Computed values

compound	symmetry	system	method	remark	result
LaCoGe2	Cmcm	-	r²SCAN	-	total magnetic moment per atom 0.00 Bohr magnetons per atom
AuO16Si7	C2	-	r²SCAN	-	mass per unit volume 3.09 g/cm³; ΔE vs. competing phases 99 meV per atom; cohesive energy (E_coh) 5.96 eV/atom
tungsten digermanide (WGe2)	I4/mmm	(001) facet	r²SCAN	-	adsorption energy of the undissociated CO2 molecule with the r²SCAN meta-GGA -0.07 eV
BaF6Se	R-3m	-	r²SCAN	-	mass per unit volume 4.61 g/cm³; ΔE vs. competing phases 41 meV per atom; cohesive energy (E_coh) 3.89 eV/atom
PtSbSn	P2/m	-	r²SCAN	-	formation enthalpy -0.47 eV/atom
CaCu2O2	I41/amd	-	r²SCAN	-	total magnetic moment per atom 0.00 Bohr magnetons per atom
Bi2SeS2	Pnma	-	r2SCAN+rVV10	-	bulk modulus B 36 GPa
AsNV3	Cmcm	-	PBEsol	-	cell volume per atom 11.6 A^3/atom
O2Pb3Sr9	P-3m1	-	RPBE	-	energy of oxygen adsorption with the revised Perdew–Burke–Ernzerhof (RPBE) functional -2.44 eV
wolframite-type scandium tantalate	P2/c	-	the study of doping limits (r2SCAN, against HSE06's band edges)	-	CBM energy minus n-type Fermi-level pinning energy 0.71 eV; VBM-referenced Fermi energy at the hole-doping limit 2.07 eV
Ba9NZn4	I4/m	-	r2SCAN+rVV10	-	cell volume per atom 37.8 A^3/atom
Ga16Ir7Ti6(111) surface	Fm-3m	-	r²SCAN	-	surface formation energy 1.43 J m-2
Hf2OZr(021) surface	Cc	-	r²SCAN	-	surface formation energy 1.93 J m-2
AgScS2	R3m	-	the study of doping limits (r2SCAN+rVV10, against HSE06's band edges)	-	CBM energy minus n-type Fermi-level pinning energy 0.89 eV
OOsSc3	Cmcm	-	r²SCAN	-	G-modulus 52 GPa; elastic modulus (E) 139 GPa
olivine-type CaGaO4Y	-	-	r²SCAN	-	bulk modulus B 129 GPa
DyMnOs	Cmcm	elements: metals	r²SCAN	-	minimum anti-site pair energy 0.26 eV
O6ScY3	Ia-3	-	the study of doping limits (r2SCAN, against HSE06's band edges)	-	VBM-referenced Fermi energy at the hole-doping limit 0.71 eV; CBM energy minus n-type Fermi-level pinning energy -0.10 eV
Bi6GaO36Y17(010) surface	P1	-	r²SCAN	may be polar	surface formation energy 1.05 J m-2
Ga7InSb8	F-43m	-	G0W0 with spin-orbit coupling	-	computed electronic band gap 0.31 eV
CaGa(0001) surface	R-3m	-	r²SCAN	-	WF 2.85 eV
V2Ru3Be	P-3m1	(01-12) surface	r²SCAN	-	WF 3.91 eV
Nb7Ti(116) surface	I4/mmm	-	LDA	-	surface formation energy 2.45 J m-2
Co2Ge2Pr(105) surface	I4/mmm	-	r²SCAN	-	WF 3.55 eV